DFT results

* Co3RuSb8 in P2/m: r²SCAN field gradient Vzz (Ru) 16.6 ×10²¹ V/m², field gradient's asymmetry (Ru) 0.68, quadrupole coupling size (Ru) 184 MHz, highest NQR line (Ru) 51.4 MHz
* Sc6Ge2PTe3 in C2/m: r²SCAN field gradient Vzz (Ge) 0.57 ×10²¹ V/m², field gradient's asymmetry (Ge) 0.12, quadrupole coupling size (Ge) 2.69 MHz, highest NQR line (Ge) 0.449 MHz, field gradient Vzz (P) 0.17 ×10²¹ V/m², field gradient's asymmetry (P) 0.52
* Sr₂Zn₁₅Al₂ in R3̄m: r²SCAN field gradient Vzz (Sr) 0.23 ×10²¹ V/m², field gradient's asymmetry (Sr) 0.00, quadrupole coupling size (Sr) 1.72 MHz, highest NQR line (Sr) 0.287 MHz, field gradient Vzz (Al) -1.96 ×10²¹ V/m², field gradient's asymmetry (Al) 0.00
* Y₃Pd₃Ga in C2/m: r²SCAN field gradient Vzz (Ga) -1.49 ×10²¹ V/m², field gradient's asymmetry (Ga) 0.80, quadrupole coupling size (Ga) 6.15 MHz, highest NQR line (Ga) 3.39 MHz
* C24H27NO6 in P1: r²SCAN+rVV10 field gradient Vzz (N) -7.15 ×10²¹ V/m², field gradient's asymmetry (N) 0.34, quadrupole coupling size (N) 3.53 MHz, highest NQR line (N) 2.95 MHz
* Sr₂SnMoO₆ in P2₁/c: r²SCAN field gradient Vzz (Sr) -5.03 ×10²¹ V/m², field gradient's asymmetry (Sr) 0.19, quadrupole coupling size (Sr) 37.1 MHz, highest NQR line (Sr) 6.17 MHz, field gradient Vzz (Sn) -4.71 ×10²¹ V/m², field gradient's asymmetry (Sn) 0.14
* TlBC4N4 in I41/a: r²SCAN field gradient Vzz (Tl) -2.49 ×10²¹ V/m², field gradient's asymmetry (Tl) 0.00, field gradient Vzz (B) 0.022 ×10²¹ V/m², field gradient's asymmetry (B) 0.00, quadrupole coupling size (B) 0.021 MHz, highest NQR line (B) 0.011 MHz
* Mg8PtZn2 in C2/m: r²SCAN field gradient Vzz (Zn) 2.06 ×10²¹ V/m², field gradient's asymmetry (Zn) 0.64, quadrupole coupling size (Zn) 6.06 MHz, highest NQR line (Zn) 1.70 MHz
* La(H₂PO₂)₃·H₂O in P1̄: r²SCAN+rVV10 field gradient Vzz (La) 8.85 ×10²¹ V/m², field gradient's asymmetry (La) 0.21, quadrupole coupling size (La) 44.1 MHz, highest NQR line (La) 9.40 MHz
* dilithium naphthalenedicarboxylate in P2₁/c: r²SCAN+rVV10 field gradient Vzz (Li) 0.12 ×10²¹ V/m², field gradient's asymmetry (Li) 0.79, quadrupole coupling size (Li) 0.116 MHz, highest NQR line (Li) 0.064 MHz
* Cu₂MgGeTe₄ in I4̄2m: r²SCAN+rVV10 field gradient Vzz (Cu) -0.41 ×10²¹ V/m², field gradient's asymmetry (Cu) 0.00, quadrupole coupling size (Cu) 2.16 MHz, highest NQR line (Cu) 1.08 MHz, field gradient Vzz (Mg) 0.35 ×10²¹ V/m², field gradient's asymmetry (Mg) 0.00
* CaScBO₄ in P2₁/m: r²SCAN field gradient Vzz (Ca) -2.90 ×10²¹ V/m², field gradient's asymmetry (Ca) 0.03, quadrupole coupling size (Ca) 2.86 MHz, highest NQR line (Ca) 0.613 MHz, field gradient Vzz (Sc) 4.06 ×10²¹ V/m², field gradient's asymmetry (Sc) 0.85
* Sc₃Ag₂Au in P4/mmm: r²SCAN field gradient Vzz (Ag) 1.09 ×10²¹ V/m², field gradient's asymmetry (Ag) 0.00
* RuSeS in Fdd2: r²SCAN field gradient Vzz (Ru) -5.18 ×10²¹ V/m², field gradient's asymmetry (Ru) 0.91, quadrupole coupling size (Ru) 57.6 MHz, highest NQR line (Ru) 15.5 MHz, field gradient Vzz (Se) 30.1 ×10²¹ V/m², field gradient's asymmetry (Se) 0.28
* La₂Co₂Si₂C in C2/m: r²SCAN field gradient Vzz (La) 7.79 ×10²¹ V/m², field gradient's asymmetry (La) 0.46, quadrupole coupling size (La) 38.8 MHz, highest NQR line (La) 8.13 MHz, field gradient Vzz (Co) 3.47 ×10²¹ V/m², field gradient's asymmetry (Co) 0.76
* CaSn5Te6 in C2/m: r²SCAN+rVV10 field gradient Vzz (Ca) -0.013 ×10²¹ V/m², field gradient's asymmetry (Ca) 0.47, quadrupole coupling size (Ca) 0.013 MHz, highest NQR line (Ca) 0.003 MHz
* HgPaSnI6 in P-31c: r²SCAN+rVV10 field gradient Vzz (Sn) -1.50 ×10²¹ V/m², field gradient's asymmetry (Sn) 0.00, field gradient Vzz (I) -17.5 ×10²¹ V/m², field gradient's asymmetry (I) 0.83, quadrupole coupling size (I) 291 MHz, highest NQR line (I) 79.3 MHz
* HfZrSnC in P6₃mc: r²SCAN field gradient Vzz (Hf) 9.74 ×10²¹ V/m², field gradient's asymmetry (Hf) 0.00, quadrupole coupling size (Hf) 794 MHz, highest NQR line (Hf) 170 MHz, field gradient Vzz (Zr) 3.44 ×10²¹ V/m², field gradient's asymmetry (Zr) 0.00
* ThPd5Cu2 in I4/mmm: r²SCAN field gradient Vzz (Cu) -0.11 ×10²¹ V/m², field gradient's asymmetry (Cu) 0.00, quadrupole coupling size (Cu) 0.562 MHz, highest NQR line (Cu) 0.281 MHz
* MnRhAs in P6̄2m: r²SCAN field gradient Vzz (Mn) -1.29 ×10²¹ V/m², field gradient's asymmetry (Mn) 0.18, quadrupole coupling size (Mn) 10.3 MHz, highest NQR line (Mn) 3.08 MHz, field gradient Vzz (Rh) 1.37 ×10²¹ V/m², field gradient's asymmetry (Rh) 0.86
* Sr3BiO3Cl3 in Pnma: r²SCAN field gradient Vzz (Bi) -65.1 ×10²¹ V/m², field gradient's asymmetry (Bi) 0.16, quadrupole coupling size (Bi) 664 MHz, highest NQR line (Bi) 110 MHz
* Na₄U₃TiN₈ in C2: r²SCAN field gradient Vzz (Ti) 3.58 ×10²¹ V/m², field gradient's asymmetry (Ti) 0.69, quadrupole coupling size (Ti) 21.4 MHz, highest NQR line (Ti) 4.34 MHz
* Ti₄VN₄ in I4/m: r²SCAN field gradient Vzz (Ti) -1.21 ×10²¹ V/m², field gradient's asymmetry (Ti) 0.95, quadrupole coupling size (Ti) 7.21 MHz, highest NQR line (Ti) 1.39 MHz, field gradient Vzz (V) 1.47 ×10²¹ V/m², field gradient's asymmetry (V) 0.00
* Y₂SnSi₂ in P4/mbm: r²SCAN field gradient Vzz (Y) 6.28 ×10²¹ V/m², field gradient's asymmetry (Y) 0.39, field gradient Vzz (Sn) -18.4 ×10²¹ V/m², field gradient's asymmetry (Sn) 0.00, field gradient Vzz (Si) -3.36 ×10²¹ V/m², field gradient's asymmetry (Si) 0.50